According to ωB97M-V//r2SCAN+rVV10, the reaction BCl3 → BCl2* + Cl* (with further changes of bonds, opening one of the surface's Si-Ge bonds) on Cl/Si0.5Ge0.5(100)-(2×1) (two Cl per dimer, one on each atom) (surface cell area 1.22 nm²) (remark: r2SCAN+rVV10 missed its lab check on barriers; one random arrangement of the alloy) has an activation barrier (from the adsorbed state) of 1.79 eV and a transition-state energy (relative to the separated reactants) of 1.50 eV.
At the r2SCAN+rVV10 level, the removal of one surface atom as AsCl3(g) on GaAs(110) + 11.8 Cl/nm² (adsorbed on the bare surface) (1.35 nm² supercell) (remark: not checked against measurements; a rebuilt layer, which a real surface needn't reach; an upper bound) shows a removal energy (at the easiest site found, with any ligands taken from the surface) of 1.89 eV.
At the r2SCAN+rVV10 level, the reaction Ta-N + HF → Ta-F + H-N of one molecule with one Ta-N bond in Ta3N5 (amorphous) (final state of the reaction at one typical site: 1.91 Å bond, attacked Ta with 5 N neighbors, leaving N with 3 Ta neighbors, angles to the bond 118° and 127°) (remark: a learned potential made the glass; other bonds change too; the molecule splits at another bond first; the attacked bond doesn't fully break) shows a distance from the attacked Ta to the leaving N of 2.06 Å, a distance from the attacked Ta to the molecule's F of 2.29 Å, a distance from the molecule's F to the transferred H of 1.85 Å and a distance from the leaving N to the transferred H of 1.04 Å.
At the scalar-relativistic PBE0 level, an isolated Rb⁰–Hg⁰ atom pair (most stable electronic state found, E = 0 for the dissociated atoms) (remark: not checked against measurements) shows an interaction energy (0.35 Å apart) of 10069.0 eV, an interaction energy (0.4 Å apart) of 6950.7 eV, an interaction energy (0.45 Å apart) of 4892.8 eV, an interaction energy (0.5 Å apart) of 3479.4 eV, an interaction energy (0.6 Å apart) of 1880.3 eV and an interaction energy (0.7 Å apart) of 1100.5 eV.
According to HSE06-D3(BJ)//r2SCAN+rVV10, the reaction O-[C3H9Si]* + Hf(OiPr)4 → O-Hf(OiPr)3* + [C3H9Si]OiPr (Hf(OiPr)4 = tetraisopropoxohafnium) at a full inhibitor layer of (dimethylamino)trimethylsilane (bound by SiMe3(NMe2) + H* → SiC3H9* + C2H7N; 2.8 per nm²), less one molecule per cell, on OH-terminated amorphous SiO2 (4.1 OH nm⁻²) (surface cell area 1.45 nm²) (remark: not checked against measurements; one patch of a glass that a learned potential made; the slab has a lower form) has a reaction energy (from the separated reactants to the adsorbed products) of -0.69 eV and a reaction energy (from the separated reactants to the separated products) of -0.65 eV.
According to HSE06, an O vacancy near the interface of Al2O3 on 4H-SiC(0001) (4.8 Å into the amorphous Al2O3 from interface 1, the Si face, (0001), of 4H-SiC against Al2O3, at a site bonded to 4 Al) (remark: one site in one model) has a net spin moment (charge state +1) of 1 μB, a shortest distance across the vacancy, Al-Al (charge state +1) of 2.74 Å and a largest Hirshfeld spin of one atom, on Al (charge state +1) of 0.25 μB.
At the ωB97M-V//ωB97X-D3(BJ) level, the dissociation of gas-phase In(SH)⁻ into In and SH⁻ (remark: not checked against measurements) shows a dissociation energy at 0 K of 1.37 eV.
According to ωB97M-V/SMD//B3LYP-D4 with no outer waters, the neutral complex [Cu(C2H2N3)(H2O)] in water (linear, singlet, ligand bound by 1 ring N; ligand, in any protonation state: 1,2,3-triazole) has a Wiberg bond order from Cu to the ligand's ring N of 0.33 and a Wiberg bond order from Cu to water of 0.19.
According to RPBE on rescaled r2SCAN geometries, a free-standing (0001) slab, 1.07 nm thick, of ruthenium in P6_3/mmc (5 atomic layers thick, top surface covered by an ordered oxygen overlayer at 7.9 atoms nm⁻², T = 300 K, current ∥ [11-20]) (remark: not checked against measurements) has a ballistic conductance per width (Fermi level shifted by -0.2 eV) of 16.5 G₀/nm, a ballistic conductance per width (Fermi level shifted by -0.1 eV) of 16.2 G₀/nm, a ballistic conductance per width (Fermi level shifted by +0.1 eV) of 18.6 G₀/nm and a ballistic conductance per width (Fermi level shifted by +0.2 eV) of 19.2 G₀/nm.
At the r2SCAN level, a free-standing (101) slab, 0.59 nm thick, of molybdenum disilicide in I4/mmm (6 atomic layers, Si termination top and bottom, bulk-truncated d_12(Si–Mo) = 0.99 Å, ordered Cl adatoms (7.4 nm⁻²) on the top face only) (remark: this method missed its lab check on elements' work functions) shows a work function (mean of the top and bottom faces) of 4.75 eV.
According to r2SCAN+rVV10, an unsupported 8-cation-layer HfO2 (-101) slab cleaved from the monoclinic P21/c phase (2 H2O adsorbed on each surface per 35 Å² cell) (remark: the same calculation in HSE06 missed its lab check; sensitive to the arrangement of H; the k-mesh can miss a band edge) has an ionisation energy (from the bulk band edge, mean of both faces) of 6.55 eV.
According to HSE06 on r2SCAN geometries, an O atom (bonded to 3 In and 1 Ga; 2.98 Å from the defect) at an O vacancy (charge +2; the missing O was bonded to 3 In and 1 Ga; nearest metals In at 2.2 Å, In at 2.4 Å, Ga at 2.6 Å, In at 2.8 Å and In at 3.8 Å) in amorphous In-Ga-Zn oxide (In:Ga:Zn = 4:1:1) (remark: such values missed their lab check; a learned potential made the glass) has a quadrupole coupling C_Q of ¹⁷O of 2.35 MHz.
At the ωB97M-V//ωB97X-D3(BJ) level, the gas-phase ion-pair formation e⁻ + MeN=CH2 → CH2NCH2⁺ + H⁻ + e⁻ (parent molecule: N-methylmethanimine) (remark: not checked against measurements) shows a thermochemical threshold energy at 0 K of 9.75 eV.
According to r2SCAN on HSE06 geometries, a complex of a N substitutional on O and a Li substitutional on Zn (NO–LiZn) in IGZO in P2/m (Ga and Zn ordered in rows, charge +3, spin 1/2, on the O site with 2 Ga and 2 Zn at a mean 1.99 Å, about C1 symmetry, nucleus: N with 2 O at 1.32 to 1.38 Å and 1 Li at 1.86 Å, part of the defect and with the most spin) (remark: in a test radical the isotropic part was over 25% off the all-electron value) has an isotropic ¹⁴N hyperfine coupling a of 54.6 MHz and an axial ¹⁴N hyperfine coupling b (A∥ = a + 2b) of 39.5 MHz.
At the r2SCAN-D4/SMD//B3LYP-D4 level, the aqueous cleavage of the Si-O bond of SiF3-OB(OH)3⁻ (a cluster model of borosilicate glass) by OH⁻ (3 further explicit waters, etchant at 1 mol/L, a second alternative to the lowest path found, associative path) (remark: this method missed its lab check; continuum solvation is poor at so high a charge) shows a Gibbs energy barrier at 25 °C (largest rise from the reactants or any minimum reached first) of 60.6 kJ/mol.
According to one-shot HSE06 on r2SCAN+rVV10 orbitals and geometries, a freestanding ZrO2 membrane with (100) faces and 6 cation layers, derived from the antipolar orthorhombic Pbca polymorph (indexed with a = 10.1 Å, b = 5.3 Å, c = 5.1 Å, coverage of 2 HCl per 27 Å² on each surface) (remark: this method missed its lab check; sensitive to the arrangement of H; the k-mesh can miss a band edge) has an ionisation energy (from the bulk band edge, mean of both faces) of 9.61 eV.
According to r2SCAN+rVV10, the reaction MoF6 → MoF5* + F* at a full inhibitor layer of aniline (bound by aniline → C6H6N* + ½ H2; 2.0 per nm²) on bare W(110) (1.48 nm² cell) (remark: an unconfirmed saddle) has a reacting Mo-F distance at the transition state of 2.62 Å and a reacting F-W distance at the transition state of 2.12 Å.
At the LDA + Landauer transport level, Co at the Σ11 (113)[1-10] symmetric tilt grain boundary in fcc Cu (substitutional (Cu replaced), solute loading 4.72 atoms per nm²) (remark: the same calculation in r2SCAN missed its lab check on pure metals' clean boundaries; the solute hardly binds there; the solute's site lies off the boundary plane; the functionals differ widely on the added resistance; what a magnetic solute adds depends strongly on the functional; may not be converged) shows a specific resistance added to the clean boundary's of 0.282 fΩ m², a specific resistance of 0.346 fΩ m², a mean electron reflection probability of 28.2 % and a Landauer conductance per area of 0.8163 ×10¹⁵ S/m².
According to r2SCAN+rVV10, AlMe2Cl adsorbed on 4H-SiC(0001), with one H on each top Si atom (adsorbed as the whole molecule, 1.02 per square nanometre) has a deformation energy of the surface of 0.01 eV, a deformation energy of the adsorbate of 0.04 eV, an interaction energy of the deformed adsorbate and surface of -0.43 eV and a nonlocal dispersion term of the adsorption energy of -0.27 eV.
According to r2SCAN ΔSCF, a Hf atom (bonded to 4 O at 2.04 to 2.27 Å and 1 N at 2.27 Å; 2.4 Å into the monoclinic HfO2(001) from the electrode's outer plane) in a stack of monoclinic HfO2(001) between TaN(001) electrodes (remark: atoms' shifts narrowly missed their lab check; one small model of the interface; the stack has a lower, rebuilt form; a final state screened by an electron from the metal, up to 1 eV under the poorly screened one; the oxide's binding energies are probably too high) has a difference of the Hf 4f binding energy from that of gaseous HfF4 (the solid's counted from the Fermi level, and the gas's from the vacuum level) of -8.35 eV.
According to RPBE//rev-vdW-DF2, TiF3 on the Al-terminated (110) surface of Al3Ti (remark: the same calculation in rev-vdW-DF2 missed its lab check on binding energies) has a harmonic free energy of adsorption at 10 Pa (200 °C) of -0.15 eV, a harmonic free energy of adsorption at 10 Pa (300 °C) of 0.13 eV and a harmonic free energy of adsorption at 10 Pa (400 °C) of 0.41 eV.
At the r2SCAN level, antisite Ru on the Al sublattice (RuAl) in Ru2Al3 in I4/mmm (Wyckoff multiplicity 2, site symmetry 4/mmm) shows a relaxation volume (125-site supercell) of 2.1 Å³, a Bader charge of the antisite Ru atom of -0.04 e and a magnetic moment of the antisite Ru atom of 1.49 μB.
At the PBE0-D3(BJ) level, gaseous TeMe(SiMe3) shows a dipole moment of 1.81 D, a HOMO energy of -5.79 eV, a calculated HOMO-LUMO gap of 5.21 eV, a zero-point energy of 389.1 kJ/mol, a standard entropy at 298 K of 442 J/(mol K) and a harmonic wavenumber of the strongest infrared band of 861 cm-1.
At the r2SCAN+rVV10 level, wurtzite AlN with Mg on 12.5% of the cation sites and Zr on 12.5% of the cation sites (stress-free, one quasi-random Al36Mg6Zr6N48 cell, single domain) (remark: this method missed its lab check) shows a piezoelectric constant d33 of 15.1 pm/V, a piezoelectric constant d31 of -5.4 pm/V, a piezoelectric constant d15 of -2.7 pm/V and a piezoelectric constant d33,f of a clamped film (along c) of 9.83 pm/V.
According to r2SCAN, migration of the Zn interstitial in tungsten mononitride in Pm-3m (remark: not checked against measurements) has a migration barrier (in all three dimensions) of 5.31 eV and a solution energy at the highest saddle (against bulk Zn) of 6.86 eV.
According to RPBE//rev-vdW-DF2, SiF2 adsorbed on Co/Si-terminated CoSi(100) (remark: the same calculation in rev-vdW-DF2 missed its lab check on binding energies) has a harmonic free energy of adsorption at 10 Pa (200 °C) of -0.47 eV, a harmonic free energy of adsorption at 10 Pa (300 °C) of -0.23 eV and a harmonic free energy of adsorption at 10 Pa (400 °C) of 0.01 eV.
According to HSE06, a complex of an O self-interstitial and a Si substitutional on Ga (O_i–Si_Ga) in β-gallium oxide (lowest-energy structure taken separately for each charge) (remark: not checked against measurements) has a relaxation volume (charge -1, Fermi level at the valence band top) of 6.3 Å³, a relaxation volume (charge -1, Fermi level at the conduction band bottom) of -1.2 Å³, a slope of the formation energy with tensile biaxial strain in the (001) plane (charge -1, Fermi level at the valence band top) of -105 meV/% and a slope of the formation energy with tensile strain under uniaxial stress along [100] (charge -1, Fermi level at the valence band top) of -3 meV/%.
According to transition-state theory on optB88-vdW//r2SCAN+rVV10 (no better than guessing on published processes), the initial uptake of RuO4 with no inhibitor on amorphous MoO3 (a proxy for native Mo oxide) versus amorphous SiO2 at OH coverages of 4.1 and 4.1 nm⁻² respectively (p_precursor = 10 Pa) (remark: r2SCAN+rVV10 missed its lab check on sticking probabilities; first steps on ideal surfaces, not a film's selectivity; one patch of a glass that a learned potential made; the limits are for a further step that takes 1 s or no time; the slab has a lower form; this approach missed its lab check on selectivity; uptake on oxidised Mo is rough) has a lower limit of log10 of the uptake rate on oxidised Mo over that on SiO2 (150 °C) of -10.9, a lower limit of log10 of the uptake rate on oxidised Mo over that on SiO2 (250 °C) of -11.0, a lower limit of log10 of the uptake rate on oxidised Mo over that on SiO2 (350 °C) of -11.1, a upper limit of log10 of the uptake rate on oxidised Mo over that on SiO2 (150 °C) of 14.1, a upper limit of log10 of the uptake rate on oxidised Mo over that on SiO2 (250 °C) of 14.1 and a upper limit of log10 of the uptake rate on oxidised Mo over that on SiO2 (350 °C) of 14.1.
At the BEEF-vdW on rescaled rev-vdW-DF2 geometries level, tin substituted for one silicon atom 1.4 Å beneath the silicon-terminated (011) surface of RhSi with the MnP-type structure (b < a < c setting, Sn relaxes off-site) (remark: the same calculation in rev-vdW-DF2 missed its lab check on pure metals) shows a substitution energy (Sn taken from solid α-Sn, Si returned to solid Si) of 1.20 eV and a segregation energy (from the like site 4.2 Å deep, negative if this site is favored) of -0.43 eV.
At the r2SCAN-D4//ωB97X-D3(BJ) level, the gas-phase dissociative electron attachment e⁻ + GeBrI3 → GeBrI2⁻ + I (remark: not checked against measurements) shows a thermochemical threshold energy at 0 K of -1.45 eV.
At the scalar-relativistic r2SCAN level, an isolated Sc⁰–Pb⁰ atom pair (lab energies for Sc on stationary Pb, classical scattering off the repulsive wall of the lowest electronic state found) (remark: not checked against measurements) shows a nuclear stopping cross section (at 122 eV) of 178 eV Å², a nuclear stopping cross section (at 365 eV) of 324 eV Å², a nuclear stopping cross section (at 1217 eV) of 580 eV Å² and a nuclear stopping cross section (at 3651 eV) of 915 eV Å².
According to r2SCAN+rVV10//rev-vdW-DF2, Mo(cyclo[CCHCHCHCH])Cp adsorbed on Si-terminated Mo5Si3(110) (remark: the same calculation in rev-vdW-DF2 missed its lab check) has a formation energy (against Mo(s), CH4(g) and H2(g)) of 11.01 eV.